Formula & System & Functional & Remark & Result \\
\hline
atomic I adsorbed on α-cristobalite SiO2(101) with 4.9 single silanols per nm² & coverage 0.61 per nm² & ωB97M-V//r2SCAN+rVV10 & the same calculation in r2SCAN+rVV10 missed its lab check & adsorption energy (negative if bound) -0.24 eV; adsorption energy (against half a free I2 molecule) 0.66 eV \\
AlMe2(OiPr) adsorbed on β-Si3N4(0001) with 6.0 F and 6.0 NH per nm² & molecularly adsorbed at 0.67 per nm² & rev-vdW-DF2//r2SCAN+rVV10 & not checked against measurements; counts from the monomer, though the vapour can be largely dimers; at best metastable, as a reacted form is lower in r2SCAN+rVV10 & adsorption energy (negative if bound) -0.78 eV \\
BCl3 adsorbed on Si(100)-(2×1), with one H on each dimer atom & coverage 0.85 per nm², intact & RPA@PBEsol//r2SCAN+rVV10 & not checked against measurements & adsorption energy (negative if bound) -0.21 eV \\
H$_2$S over fluorinated m-HfO$_2$(001) (7.6 F_br per nm²) & molecularly adsorbed at 0.95 per nm² & rev-vdW-DF2//r2SCAN+rVV10 & not checked against measurements; one of several forms of this termination; the surface is metastable, as it has a lower form & adsorption energy (negative if bound) -0.82 eV \\
Al(CH$_3$)$_3$ adsorbed on F-precovered Mo(110) with 7.1 F atoms per nm² & A = 1.12 nm² & rev-vdW-DF2 & this method missed its lab check on clean surfaces; the layer rearranges into a higher form than its reference, and a lower one may exist & adsorption energy (negative if bound) -1.46 eV \\
Cl* on Ru(0001) with 11.8 pre-adsorbed O* per nm² & A = 1.02 nm² & rev-vdW-DF2 & this method missed its lab check on clean surfaces & adsorption energy (negative if bound) -2.90 eV; change in adsorption energy from the clean surface (positive if weaker) 1.13 eV \\
SiH3(NMe2) adsorbed on hydroxylated anatase TiO2(001), with 4.7 terminal OH per nm² & molecularly adsorbed at 0.78 per nm² & RPBE-D3//r2SCAN+rVV10 & not checked against measurements; the real surface's reconstruction is left out & adsorption energy (negative if bound) -0.59 eV \\
Hf(NMe2)4 adsorbed on AlN(0001), with NH2 on three in four of the top Al atoms and NH3 on the rest & coverage 1.00 per nm², intact & rev-vdW-DF2//r2SCAN+rVV10 & not checked against measurements; the slab has an unscreened polarization field & adsorption energy (negative if bound) -0.64 eV \\
atomic N adsorbed on bare NiAl(110) & coverage 1.08 per nm² & r2SCAN+rVV10 & this method missed its lab check; a bond of the surface opens & adsorption energy (negative if bound) -5.32 eV; adsorption energy (against half a free N2 molecule) -0.53 eV \\
Mo(NtBu)2(NMe2)2 adsorbed on amorphous Al2O3 with 7.2 OH per nm² & molecularly adsorbed at 0.45 per nm² & r2SCAN+rVV10 & not checked against measurements; one small patch, and a learned potential made the glass; the surface is metastable, as it has a lower form; at best metastable, as a reacted form is lower in r2SCAN+rVV10; a bond of the surface opens & adsorption energy (negative if bound) -1.74 eV \\
adsorbed Si$_2$Cl$_6$ on Co/Si-terminated CoSi$_2$(110) & - & r2SCAN+rVV10//rev-vdW-DF2 & the same calculation in rev-vdW-DF2 missed its lab check & adsorption energy (negative if bound) -0.68 eV; formation energy (against HCl(g), SiH4(g) and H2(g)) -5.60 eV \\
Ir(acac)3 adsorbed on Si-precovered Ir(111) (7.4 Si/nm²) & 1.61 nm² cell, acac: acetylacetonate & optB88-vdW//rev-vdW-DF2 & the same calculation in rev-vdW-DF2 missed its lab check on clean surfaces & adsorption energy (negative if bound) -2.31 eV; change in adsorption energy from the clean surface (positive if weaker) -0.09 eV \\
CH$_2$CO adsorbed on the Ni(111) surface & - & optB88-vdW//rev-vdW-DF2 & the same calculation in rev-vdW-DF2 missed its lab check & adsorption energy (negative if bound) -1.32 eV; formation energy (against CH4(g), H2O(g) and H2(g)) 2.46 eV \\
CrCp2 adsorbed on bare Cu(111) & coverage 1.14 per nm², intact & r2SCAN+rVV10 & this method missed its lab check & adsorption energy (negative if bound) -0.96 eV \\
AlCl3 adsorbed on bare 4H-SiC(11-20) & associative (non-dissociative) adsorption at 0.93 nm⁻² & HSE06-D3//r2SCAN+rVV10 & the same calculation in r2SCAN+rVV10 missed its lab check; counts from the monomer, though the vapour can be largely dimers & adsorption energy (negative if bound) -3.96 eV \\
Co(CO)$_3$(NO)(ads) on Si$_{0.5}$Ge$_{0.5}$(100)-(2×1)-H, with two H per dimer, one on each atom & molecularly adsorbed at 0.82 per nm² & RPBE-D3//r2SCAN+rVV10 & not checked against measurements; one random arrangement of the alloy & adsorption energy (negative if bound) -0.30 eV \\
SiF$_3$CH$_3$(ads) on Mo$_3$Si(110) with Si termination & - & rev-vdW-DF2 & this method missed its lab check & adsorption energy (negative if bound) -0.32 eV; formation energy (against CH4(g), SiH4(g), HF(g) and H2(g)) -4.18 eV \\